* dissociation of SiH4* into SiH3* and H* on the Si-terminated (112) surface of tetragonal WSi2 precovered with 7.2 Si/nm², 1.24 nm² of surface per periodic cell: RPBE//rev-vdW-DF2 (remark: not checked against measurements; the surface itself rearranges; an adsorbed state may be short-lived) ΔEr (each adsorbed species calculated separately) -0.78 eV
* the reaction Cu(CF2C(O)CHC(CF3)O)(hfac)* → Cu(hfac)* + CF2C(O)CHC(CF3)O* on Al/Cu-terminated η2-CuAl(001) (axes b < c < a), hfac: hexafluoroacetylacetonate: r²SCAN+rVV10//rev-vdW-DF2 (remark: this method puts whole depositions too far uphill) ΔEr (each adsorbed species calculated separately) -0.96 eV